First-principles data

Task: estimate the DFT (r2SCAN) result for V-doped 3C-SiC (F-43m) with 3.12% of the Si sites substituted (1.5×10²¹ cm⁻³) (periodic array of neutral dopants, at the undoped r2SCAN lattice, site symmetry -42m, no spin-orbit coupling) (remark: not checked against measurements; another form is close in energy, and other methods may prefer it).
Answer: band centre of the minority-spin V d states in the conduction band above the VBM 3.23 eV, minority-spin V d conduction-band level bottom above the VBM 2.39 eV, minority-spin V d CB-resonance top, E − E_VBM 4.11 eV, electron filling of the minority-spin vanadium d level within the conduction band 0.0 % and percentage of the minority-spin V d level in the conduction band residing on the V atom 58 %